Simulation summary

According to HSE06+D3(BJ), Pt3ZrS4Se4 [P3m1] has a computed band gap of 0.8 eV.

According to GGA-PBEsol, Ag5Co [Cmmm] (remark: not the ground state) has a bulk modulus of 126 GPa.

According to vdW-DF2, NaKPH [P3m1] has an electron effective mass of 0.24 m_e.

According to r²SCAN, AlCuNiZr [P-3m1] has a density of states within about 0.2 eV of the Fermi level of 0.478 states/eV per atom.

According to PET-MAD-S 1.6 (machine-learned potential), Ti3TaZn2 [P-3m1] has a volume of 16 Å³/atom.

At the GGA-PBEsol level, GaHg3Sr [I4mm] (under uniaxial strain of +1.5% in the [100] direction, other dimensions fixed) (remark: without LO-TO splitting) shows a highest zone-center phonon of 175 cm-1.

According to GGA-PBEsol, MgRb2H4 [I4/mmm] has a static dielectric constant of 8.

At the HSE level, FeLaF6 [Fm-3m] ((110) plane strained biaxially by -1.6%) shows a computed band gap of 5.2 eV.